Simulation summary

| formula | case | functional | remark | kinetic energy carried by the projectile [eV] |
|---|---|---|---|---|
| amorphous SiO2 surface with a free OH density of 1.4 nm⁻² | one impact of a neutral 25 eV Ar atom, incident along the normal, aimed at a point 0.1 Å from the highest Si atom, on a line that passes 1.28 Å from O at the top and 1.96 Å from H 0.1 Å above the top, slab at 0 K, at the moment of the greatest force on the projectile | r2SCAN molecular dynamics | the total energy wasn't well conserved; one trajectory, not a mean; a learned potential made the glass | 5.20 |